Compound; Space group; Theory; Result
ZrTiVMn2Ni; Cm; r2SCAN meta-GGA; "density 6.62 g/cm³; energy above competing phases 63 meV/atom; cohesive energy 4.57 eV/atom; states at Fermi level 0.87 per eV per atom"
TiGe3N5; Pnma, orthorhombic; r2SCAN meta-GGA; "density 4.01 g/cm³; energy above competing phases 79 meV/atom; cohesive energy 4.96 eV/atom"